compound; functional; interfacial energy γ [J m⁻²]
ZrCu5 on F-terminated diamond(111); DFT (r2SCAN); -3.94
Li on GaP(110); DFT (r2SCAN); -2.48
CaAu5 on GaN(10-10); DFT (r2SCAN); 0.44
Cr3Ga on GaN(0001); DFT (r2SCAN); 2.21
MoNi3 on 6H-SiC(0001); DFT (r2SCAN); 1.55
Nb on CdS(0001); DFT (r2SCAN); -0.59
NbAl3 on c-BN(001); DFT (r2SCAN); 3.36
Ni5Ga3 on SiGe(001); DFT (r2SCAN); 0.35
VSi2 on BP(110); DFT (r2SCAN); 2.14
MoAl5 on Ge(111); DFT (r2SCAN); 0.93
Bi on AlSb(110); DFT (r2SCAN); 0.63
Au on α-Ga2O3(0001); DFT (r2SCAN); 1.55
YSi on Si(001); DFT (r2SCAN); 0.92
TaSn2 on In2AsP(001); DFT (r2SCAN); 0.62
ZrOs on SiGe(001); DFT (r2SCAN); 0.85
Pb on Si(111); DFT (r2SCAN); 0.62
Zr5Ge3 on AlN(000-1); DFT (r2SCAN); 2.15
TiC on 3C-SiC(110); DFT (r2SCAN); 1.83
RhGa on β-Ga2O3(100); DFT (r2SCAN); 0.73
NbIr on Ge(001); DFT (r2SCAN); 0.86
HfB2 on Ga2AsSb(001); DFT (r2SCAN); 1.97
ScAs on AlGaN2(10-10); DFT (r2SCAN); 0.84
Ta5Si3 on Si(001), with segregated O; DFT (r2SCAN); 0.79
V2C on c-BN(110); DFT (r2SCAN); 4.09